r2SCAN+rVV10//rev-vdW-DF2 gives SiH3CH3 adsorbed on Ru/Si-terminated CsCl-type RuSi(110) precovered with 8.2 CH3 per nm² (0.97 nm² cell) (remark: the same calculation in rev-vdW-DF2 missed its lab check on clean surfaces; the surface itself rearranges; the layer rearranges into a higher form than its reference, and a lower one may exist) an adsorption energy (negative if bound) of -0.32 eV.

PBEsol ΔSCF on r2SCAN+rVV10 geometries predicts that a surface Ru atom (bonded to H, 6 Al and 4 Ru, and to C and Ru of the adsorbate; 0.2 Å above the adsorbate-free surface's top heavy atom) beside intact adsorbed (2,4-dimethylpentadienyl)(ethylcyclopentadienyl)ruthenium on RuAl(110) (clean surface) (adsorbate coverage of 1.00 per nm²) (remark: its lab check passed, but had no case like this; partly dissociated, with a bond stretched by over 18%; its calibration, in a metal, may not carry over) has a core-level Ru 3d5/2 binding energy (from the Fermi level, calibrated to one measured line) of 279.13 eV.

ωB97X-D3(BJ) predicts that the transition state of the gas-phase protolysis Al(CH3CH(CH3)O)(CH3)2 + HI → Al(CH3CH(CH3)O)(CH3)I + CH4 (singlet path) has a Al-C distance (breaking bond) of 2.03 Å, a Al-C Mayer bond order (breaking bond) of 0.86, a H-I distance (breaking bond) of 1.75 Å, a H-I Mayer bond order (breaking bond) of 0.66, a Al-I distance (forming bond) of 2.87 Å and a Al-I Mayer bond order (forming bond) of 0.39.

RPBE predicts that Ni-segregated Mo(110)/Ru(0001) coincidence interface (1.05 nm² of interface per solute atom, supercell with 15:16 surface cells, rotation angle 24.7°, in-plane strains in Ru of 3% and 0.9%) (remark: the same calculation in r2SCAN missed its lab check; an idealized interface, with no sites tried inside the Ru) has a Rice-Wang change in the work of separation per solute atom (negative if embrittling) (solute on the Mo fracture surface) of -0.04 eV.